DFT results

| crystal | case | method | remark | ΔEB(In 3d) with respect to the pristine-film In average [eV] |
|---|---|---|---|---|
| InGaZnO4 in a low-density amorphous state at 4.75 g/cm³ | In atom (neighbours O at 2.11, 2.14, 2.32, 2.43 and 2.56 Å; H at 1.79 Å; nearest metal Ga at 3.01 Å; 1.79 Å from the defect) at interstitial H (charge -1; as H on metal; nearest metals In at 1.8 Å, Ga at 2.8 Å, In at 3.1 Å, In at 3.1 Å and Zn at 3.2 Å) | LAK ΔSCF on r2SCAN geometries | not checked against measurements; a learned potential made the glass; usually not the lowest form at this charge; without the cell's charged background, about 0.2 eV higher per unit of positive charge | -0.05 |